Calculated properties

TiWSi2 (Pmn2_1, No. 31) (-3.6% equibiaxial strain in (010)) was studied in DFT-r2SCAN, where its length of lattice vector a equals 3.839 Å, its lattice parameter b equals 6.263 Å, its unit cell dimension c equals 4.641 Å, its mass per unit volume equals 8.568 g cm⁻³, its average nearest-neighbor distance ⟨d_NN⟩ equals 2.431 Å and its shortest W nearest-neighbour distance equals 2.434 Å.
YWN3 (P21/m) was studied in SCAN+rVV10, where its formation enthalpy equals -1.22 eV per atom.
Within mBJ, zincblende CdS (ε_[110] = +3%, uniaxial) is found to have a computed min. direct gap of 2.507 eV. When unstrained CdS (cubic, F-43m) is measured, the band gap is 2.5 eV (direct).
Within rMS-RPBEl, Zn2Be2TeS3 (Cm, No. 8) (remark: doubtful: it includes the strain energy of another functional's geometry) is found to have a formation enthalpy of -0.62 eV per atom.
Within MACE-MPA-0 (machine-learned potential), NiFeZr4As2 (Pm, No. 6) is found to have a G_H of 57.95 GPa, an E_VRH of 151.3 GPa, a ν_H of 0.305, an aggregate compressional wave velocity V_P of 5.289 km/s, a v_t (polycrystal) of 2.799 km/s and an elastic Debye temperature θ_D of 357.7 K.
Within SCAN, Nb2Si3C5 (I-4m2, No. 119) is found to have a N(E) within ~0.2 eV of E_F of 0.235 states/eV per atom.
Ti2RuO6 (P312, No. 149) was studied in PET-OMat-S (machine-learned potential), where its atomic volume equals 10.6 Å³/atom.
GaInNSb (P3m1, No. 156) (under an applied pressure of 12 GPa) was studied in DFT-r2SCAN, where its volumetric change equals -14.67 %.
Within r²SCAN+rVV10, Mg2Cd5ZnO8 (P4mm) (remark: doubtful: it includes the strain energy of another functional's geometry) is found to have a formation enthalpy of -1.32 eV per atom.
Within PET-OMat-S (machine-learned potential), In2GeS (Pmn2_1, No. 31) is found to have an atomic volume of 29.2 Å³/atom.
Mn2Ag5Ga (Pbam) was studied in DFT-PBEsol (remark: not the ground state), where its net magnetization equals 0.99 Bohr magnetons per atom.
Within PET-OMAD-S+D3(BJ) (machine-learned potential), HfZrPtS3Se3 (Cm) (remark: without LO-TO splitting) is found to have a highest Γ-point phonon frequency of 391 cm-1.